Computed values

hydroxylated ZrO2(-111) of the monoclinic phase, with 4.5 bridging OH groups per nm², reaction O-H* + Zr(MeCp)2Me(OMe) → O-Zr(MeCp)2(OMe)* + CH4 (first ligand exchange), A_cell = 1.33 nm² / HSE06-D3(BJ)//r2SCAN+rVV10 / calculated gap of the thin slab with its surface states (before the step) 5.54 eV / highest occupied level of the slab (before the step, relative to vacuum) -7.23 eV / lowest unoccupied level of the slab (before the step, relative to vacuum) -1.69 eV / calculated gap of the thin slab with its surface states (at the transition state) 4.54 eV / calculated gap of the thin slab with its surface states (after the step, with any gaseous product gone) 4.35 eV / highest occupied level of the slab (after the step, with any gaseous product gone, relative to vacuum) -5.63 eV
β-Si3N4(0001) with 6.0 NH2 and 6.0 NH per nm², reaction B-N-H* + AlMe3 → B-N-AlMe2* + CH4 (next cycle's ligand exchange; following N-H* + BCl3 → N-BCl2* + HCl and then N-BCl2* + NH3 → N-BCl(NH2)* + HCl and then N-BCl(NH2)* + NH3 → N-B(NH2)2* + HCl; the grafted B is bonded to one NH of the surface), 1.50 nm² cell / HSE06-D3(BJ)//r2SCAN+rVV10 / calculated gap of the thin slab with its surface states (before the step) 4.17 eV / highest occupied level of the slab (before the step, relative to vacuum) -4.92 eV / lowest unoccupied level of the slab (before the step, relative to vacuum) -0.75 eV / calculated gap of the thin slab with its surface states (at the transition state) 4.36 eV / calculated gap of the thin slab with its surface states (after the step, with any gaseous product gone) 4.67 eV / highest occupied level of the slab (after the step, with any gaseous product gone, relative to vacuum) -5.66 eV
Si(110) surface with each topmost Si atom bonded to one H atom, etch step (*Si)(*SiH)SiBr2 + Br2(g) → (*SiH)SiBr3 + *SiBr (Br2 breaking the Si-Si back bond; once the site has reacted with 1 HBr), A_cell = 1.25 nm² / HSE06-D3(BJ)//r2SCAN+rVV10 (remark: its k-points omit Γ, so the gap may be too wide) / calculated gap of the thin slab with its surface states (before the step) 2.43 eV / highest occupied level of the slab (before the step, relative to vacuum) -5.82 eV / lowest unoccupied level of the slab (before the step, relative to vacuum) -3.39 eV / calculated gap of the thin slab with its surface states (with the products adsorbed) 2.52 eV
hydroxylated monoclinic HfO2 (-111) with terminal and bridging OH densities of 2.3 and 2.3 nm⁻² respectively, reaction O-TaCl4* + H2O → O-TaCl3(OH)* + HCl (co-reactant's ligand exchange; following O-H* + TaCl5 → O-TaCl4* + HCl; the grafted Ta is bonded to two O of the surface), A_cell = 1.31 nm² / HSE06-D3(BJ)//r2SCAN+rVV10 (remark: the reference surface relaxed to a lower form; the surface rearranged as it relaxed) / calculated gap of the thin slab with its surface states (before the step) 4.40 eV / highest occupied level of the slab (before the step, relative to vacuum) -8.18 eV / lowest unoccupied level of the slab (before the step, relative to vacuum) -3.79 eV / calculated gap of the thin slab with its surface states (after the step, with any gaseous product gone) 4.77 eV / highest occupied level of the slab (after the step, with any gaseous product gone, relative to vacuum) -7.99 eV / lowest unoccupied level of the slab (after the step, with any gaseous product gone, relative to vacuum) -3.22 eV